Compound & Space group & Case & Method & Remark & Result \\
\hline
aq. H2O2 oxidation of In(OH)2(H2O)-PH2 (In-P bond, InP cluster model) & - & extra explicit H2O: 2, etchant: 1 mol/L, reaction type: multistep oxidation & ωB97M-V/SMD//B3LYP-D4 & this method missed its lab check; B3LYP-D4 and ωB97M-V disagree, so the saddle may be misplaced; probably too high, as this functional overestimates saddles with a long O-O bond; the metal has fewer neighbors than in many solids, so may react far more easily than its film; the metal may hold too few waters; ωB97M-V's barriers on metals are below measured ones & largest free energy barrier at 25 °C measured from the reactants or any preceding minimum 123.8 kJ mol⁻¹; decadic logarithm of the Eyring–Polanyi rate per bond in s⁻¹ at 25 °C with etchant at 1 mol dm⁻³ -8.9 \\
antipolar orthorhombic (Pbca) HfO2 with Se on 3.12% of the anion sites & - & unstrained Hf32O62Se2 supercell & HSE06 on r2SCAN+rVV10 geometries & not checked against measurements & calculated band gap (counting any defect levels) 3.42 eV \\
gas-phase dissociative ionization e⁻ + LaCl2(NHtBu) → LaCl2⁺ + NHtBu + 2 e⁻ & - & - & CCSD(T)//ωB97X-D3(BJ) & not checked against measurements & thermochemical threshold at 0 K 10.02 eV \\
clean rutile SnO2(110) & - & ordered monolayer of the sulfonic acid C12H26O3S (R-SO3H → RSO3* + H*, R = dodecyl, H* on a surface anion), coverage 2.33 molecules nm⁻², 1 per surface cell & BEEF-vdW on rev-vdW-DF2 geometries & not checked against measurements; sensitive to the slab's thickness & reaction energy per molecule relative to the uncoated surface and gas-phase molecules (negative = favorable) -3.36 eV \\
gaseous CrOCl4 & - & name: tetrachlorooxochromium & PBE0-D3(BJ)//ωB97X-D3(BJ) & not checked against measurements & ionisation energy (vertical) 10.58 eV \\
protolytic elimination of HCl from SnClF3 + HF to form SnF4 in the gas phase & - & - & ωB97X-D3(BJ) & - & first reactant's reacting Sn–Cl bond length 2.25 angstrom; Mayer bond index for the Sn-Cl bond that reacts in the first reactant 1.09; Hirshfeld atomic charge on tin in reactant 1 0.86 e; H–F interatomic distance for the bond undergoing reaction in the second reactant 0.93 angstrom; H-F Mayer BO (reacting bond, reactant 2) 0.97 \\
amorphous InZnO_x (In/Zn = 5/1) & - & O atom (bonded to 2 In and 1 Zn at 2.07 to 2.10 Å), quenched, defect-free, sample ID 3 & DFT (r2SCAN) & such values missed their lab check; a learned potential made the glass & ¹⁷O QCC (C_Q) -4.12 MHz; asymmetry parameter η of the electric field gradient tensor 0.84 \\
Si(100)-(2×1) with coadsorbed OH and H (one pair per dimer, all OH along one edge of the dimer row) & - & band of the Si-O stretch of O bonded to Mo and Si (mixed with the Mo-O stretch of O bonded to Mo and Si; one mode per cell) at the reacting site before the step O-H* + O-MoO2Cl* → (O)2MoO2* + HCl (earlier: MoO2Cl2 binds at O-H and loses Cl as HCl), in-plane cell area of 1.2 nm² & rev-vdW-DF2 & - & bond length averaged over the stretching bonds 1.716 angstrom \\
the reaction SiFI2* → SiI2* + F* on Si-terminated HfSi(210) (axes b < c < a) & - & - & harmonic transition-state theory on r2SCAN+rVV10//rev-vdW-DF2 & the same calculation in rev-vdW-DF2 missed its lab check on barriers & log10 k_f(200 °C) in s⁻¹ 4.6; log10 k_f(300 °C) in s⁻¹ 6.0; log10 k_f(400 °C) in s⁻¹ 7.0; log10 of the reverse rate coefficient in s⁻¹ per surface site at 300 °C, for unit coverages of the reacting species 4.3 \\
gas-phase dissociation MgCl(SMe)⁺ → MgCl + SMe⁺ (rearranged) & - & - & ωB97M-V//ωB97X-D3(BJ) & not checked against measurements & reaction energy for dissociation at 0 K 2.28 eV \\
aqueous species GeOF(OH)²⁻ & - & trigonal-pyramidal geometry, singlet state & ωB97M-V/SMD//B3LYP-D4 with no outer waters & - & q_IAO(Ge) 0.65 e; partial charge of the coordinated fluorine atom in the intrinsic atomic orbital basis -0.73 e; IAO charge on the oxo ligand -1.30 e; IAO charge on the hydroxide ligand -0.63 e; intrinsic atomic orbital (IAO) charge of the most positive hydrogen 0.363 e \\
wurtzite aluminum nitride & - & Ge dopant on an Al site neighboring a H interstitial, charge 0, Cs symmetry, local vibrational mode: the 3rd highest of 3 & PBEsol at r2SCAN's lattice & - & vibrational frequency in the harmonic approximation 1317 cm⁻¹ \\
Si52N56H16 supercell representing Si-rich amorphous SiN:H with 13 at% H & - & one NH3 molecule, at one cell's bottleneck, in a ring of 8 Si and 7 N atoms, centred 1.47 Å from the nearest atom of the undisturbed glass, closest contact H to H 1.57 Å & rev-vdW-DF2 on r2SCAN+rVV10 geometries & not checked against measurements; the glass is a bond-switching model; for the intact gas, which may also react with the glass; one of the path's saddles is unconfirmed, so the barrier may be too low; a lower path may be missing & energy barrier for permeation from the gas phase to the highest saddle point on the most favourable path through the glass 3.28 eV; activation energy for diffusion, from the most stable site to the top of the easiest path through the glass 3.84 eV \\
ordered Hf0.5Zr0.5O2 & Pc & F dopant on an O site neighboring a H interstitial, O site, 1 Hf + 2 Zr neighbours at a mean 2.11 Å, net moment 0 μB at charge 0 and 1 μB at charge -1 & HISS + one-dimensional multiphonon theory with HSE06 coupling & one charge is never the lowest (negative U); from an extrapolated curve; such values missed their lab check badly, and real capture can be far faster & σ_n(T = 300 K) for direct multiphonon capture of an electron at a defect of charge 0 5.4e-15 cm² \\
hydrogenated a-SiC containing 42 atom % H (Si40C44H60 supercell) & - & reaction Si-C + CH3OH → Si-OCH3 + H-C of one molecule with one Si-C bond, lowest among the bonds of this kind examined & r2SCAN+rVV10 & this method missed its lab check on reaction energies; the glass is a bond-switching model & Δ_rE relative to the infinitely separated molecule and glass, negative if exoergic -1.73 eV \\
monoclinic hafnia & P21/c & Ta dopant on a Hf site neighboring an Y dopant on a Hf site, charge -1, spin 1/2, about C1 symmetry, nucleus: Hf with 7 O at 2.04 to 2.24 Å, 3.41 Å from the atom with the most spin & DD-PBE0 on HSE06 geometries & hardly checked against measurements for such a metal; the isotropic part lacks core polarization & Hf-177 isotropic HFCC 21.3 MHz; ¹⁷⁷Hf anisotropic hyperfine parameter b (A∥ = a + 2b) -0.39 MHz \\